First-principles data

LDA run on Hf2WVO8 (hafnium tungsten vanadium oxide) (space group Cmmm) finished: formation enthalpy = -3.14 eV per atom
HSE06@PBE run on Al3P2As (space group P3m1), (0001)-plane biaxial strain: -3.6%, cell clamped out of plane finished: theoretical min. direct gap = 3.102 eV